cobalt silicide (CoSi) (space group P2<sub>1</sub>3, No. 198), B at a vacancy trap on the Si sublattice / RPBE on rescaled r²SCAN geometries (remark: not checked against measurements) / log10 of the vacancy-to-host-atom ratio at which half of the boron is trapped at 100 °C -49.9 / log10 of the vacancy-to-host-atom ratio at which half of the boron is trapped at 400 °C -28.3 / log10 of the vacancy-to-host-atom ratio at which half of the boron is trapped at 800 °C -18.2
Ta2AlC (space group P63/mmc), B trapped at a vacancy of C / PBEsol on rescaled r²SCAN geometries (remark: not checked against measurements; the lowest interstitial has a host atom off its site, which may take a high barrier to reach; in the undisturbed crystal it would dissolve less, bind to vacancies more strongly and perhaps move faster) / log10 of the vacancy-to-host-atom ratio at which half of the boron is trapped at 100 °C -43.3 / log10 of the vacancy-to-host-atom ratio at which half of the boron is trapped at 400 °C -23.9 / log10 of the vacancy-to-host-atom ratio at which half of the boron is trapped at 800 °C -14.9
molybdenum silicide (Mo<sub>3</sub>Si) (space group Pm-3n, No. 223), B at a vacancy trap on the Mo sublattice / RPBE on rescaled r²SCAN geometries (remark: not checked against measurements) / log10 of the vacancy-to-host-atom ratio at which half of the boron is trapped at 100 °C -42.5 / log10 of the vacancy-to-host-atom ratio at which half of the boron is trapped at 400 °C -23.8 / log10 of the vacancy-to-host-atom ratio at which half of the boron is trapped at 800 °C -15.1